At the MACE-MPA-0+D3(BJ) (machine-learned potential) level, BeZnTe₂ (space group No. 33) shows a frequency of the lowest Γ-point optical mode (negative values denote imaginary frequencies) of 49.07 cm⁻¹. At the PET-OMat-S (machine-learned potential) level, In₅P₄As (space group No. 82) shows a frequency of the lowest Γ-point optical mode (negative values denote imaginary frequencies) of 68.44 cm⁻¹. At the PET-OMAD-S (machine-learned potential) level, HfRuSi (space group No. 62) shows a frequency of the lowest Γ-point optical mode (negative values denote imaginary frequencies) of 88.28 cm⁻¹. According to GGA-PBEsol, CrAl4 (space group I4/m) has a frequency of the lowest Γ-point optical mode (negative values denote imaginary frequencies) of 215.7 cm⁻¹. At the GGA-PBEsol level, V5W4Cr (space group P4/mmm) shows a frequency of the lowest Γ-point optical mode (negative values denote imaginary frequencies) of 39.96 cm⁻¹. At the GGA-PBEsol level, TaNb2Mo3 (space group P4/mmm) shows a frequency of the lowest Γ-point optical mode (negative values denote imaginary frequencies) of 77.04 cm⁻¹. According to GGA-PBEsol, TaPt (space group Pmma) has a frequency of the lowest Γ-point optical mode (negative values denote imaginary frequencies) of 67.05 cm⁻¹. According to GGA-PBEsol, RhCo₄ (space group No. 166) has a frequency of the lowest Γ-point optical mode (negative values denote imaginary frequencies) of 87.70 cm⁻¹. According to GGA-PBEsol, Ca₂AlF₈ (space group No. 12) has a frequency of the lowest Γ-point optical mode (negative values denote imaginary frequencies) of 99.90 cm⁻¹. According to SevenNet-0 (machine-learned potential), TiTaMoCo (space group No. 216) has a frequency of the lowest Γ-point optical mode (negative values denote imaginary frequencies) of 75.92 cm⁻¹. At the GGA-PBEsol level, Ta4GaGeC2 (space group P-6m2) shows a frequency of the lowest Γ-point optical mode (negative values denote imaginary frequencies) of 69.75 cm⁻¹. According to PET-OMat-S (machine-learned potential), InGaNAs (space group R3m) has a frequency of the lowest Γ-point optical mode (negative values denote imaginary frequencies) of 34.11 cm⁻¹.